compound	space group	method	result
orthorhombic praseodymium gallate	-	r²SCAN	electron density-of-states effective mass 0.47 m_e; N$_{C}$ (300 K) 8.1e+18 cm⁻³; energy distance from the lowest conduction band to the next 0.59 eV; hole effective mass m$_{h}$* 2.7 m_e; valence band DOS mass 5.6 m_e; effective DOS N$_{v}$ (T = 300 K) 3.4e+20 cm⁻³
Ca$_{8}$IrIn$_{2}$	C2/m, No. 12	r²SCAN	width of the photon-energy range with hyperbolic dispersion 0.00 eV; mean ε2 over 800–2500 nm (interband only, no Drude term) 26
C24H24FeN6O2Se2	P-1	r2SCAN+rVV10	μ_0M_s 0.076 T
Ba$_{2}$Rh$_{4}$Sb$_{3}$As	P$\bar{4}$m2, No. 115	r²SCAN	occupation n_5p per Ba atom 6.0; occupied Ba 5p band centre relative to E$_{F}$ -13.23 eV; occupation n_4d per Rh atom 8.5; occupied Rh 4d band centre relative to E$_{F}$ -2.41 eV; occupation n_5s per Sb atom 1.6; occupied Sb 5s band centre relative to E$_{F}$ -9.86 eV
KIO$_{3}$ (potassium iodate)	R3, No. 146	r²SCAN	mean Bader charge on potassium atoms 0.88 e; mean Bader charge on iodine atoms 2.67 e; mean Bader charge on oxygen atoms -1.18 e
MgInVO$_{4}$	P4$_{1}$, No. 76	r2SCAN+U shifted to the HSE06 gap	n$_{⊥c}$ (λ = 589 nm) 1.96; n$_{c}$(589 nm) 2.03
Nb$_{4}$Rh$_{3}$Ir	Pmmm, No. 47	r²SCAN	occupation n_4d per Nb atom 4.1; occupied Nb 4d band centre relative to E$_{F}$ -2.53 eV; occupation n_4d per Rh atom 8.2; occupied Rh 4d band centre relative to E$_{F}$ -2.96 eV; occupation n_5d per Ir atom 7.9; occupied Ir 5d band centre relative to E$_{F}$ -3.31 eV
Sc2Mg2PdPt2Zn	P-4m2	r²SCAN	absorption cross section per particle volume (C$_{abs}$/V) for a small sphere immersed in water, 400 to 700 nm 30 μm²/μm³; absorption cross section per particle volume (C$_{abs}$/V) for a small sphere immersed in water, 700 to 1350 nm 3.6 μm²/μm³
La6Au2PN	P21/c	r2SCAN+rVV10	occupation n_3p per P atom 3.7; occupied P 3p band centre relative to E$_{F}$ -2.56 eV; occupation n_2p per N atom 3.9; occupied N 2p band centre relative to E$_{F}$ -3.03 eV
Mg$_{2}$Pd$_{2}$Zn$_{15}$	R$\bar{3}$m, No. 166	r²SCAN	interband ε$_{2}$ at 3 eV 12; interband ε$_{2}$ at 5 eV 3.9
Na$_{3}$Ba$_{3}$AsP$_{2}$	P$\bar{6}$2m, No. 189	r2SCAN+rVV10	EFG V$_{zz}$ (P) -1.60 ×10²¹ V/m²; η of the EFG at P 0.00
K$_{3}$La$_{3}$PtO$_{8}$	R$\bar{3}$m, No. 166	r²SCAN	in-plane (ab) hole effective mass 1.9 m_e; hole effective mass along the c axis 4.3 m_e
YAl$_{2}$Ge	P4/mmm, No. 123	r²SCAN	interband ε$_{2}$ at 0.5 eV 99; interband ε$_{2}$ at 0.75 eV 82; interband ε$_{2}$ at 1 eV 42; interband ε$_{2}$ at 1.25 eV 28; interband ε$_{2}$ at 1.5 eV 26; interband ε$_{2}$ at 2 eV 23
BaIr2GeB	I4mm	r²SCAN	mean Bader charge on barium atoms 1.29 e; mean Bader charge on iridium atoms -0.66 e; mean Bader charge on germanium atoms 0.03 e; mean Bader charge on boron atoms 0.00 e
Sc6Al2CN	Fm-3m	r²SCAN	bulk modulus B$_{0}$ 111 GPa
VOTe	Pmmn, No. 59	r2SCAN+rVV10	μ_0M_s 0.33 T; spin polarization ratio at the Fermi level 50 %